Simulation summary

a-InGaZnO4 at a low density of 4.75 g/cm³, Ga atom (bonded to 4 O; 2.30 Å from the defect) at an O vacancy (charge +2; the missing O was bonded to 1 In, 1 Ga and 1 Zn; nearest metals Zn at 1.7 Å, In at 2.3 Å, Ga at 2.3 Å, Ga at 3.3 Å and Zn at 3.5 Å) / LAK on r2SCAN geometries (remark: such values missed their lab check; a learned potential made the glass) / ⁷¹Ga QCC (C_Q) 23.9 MHz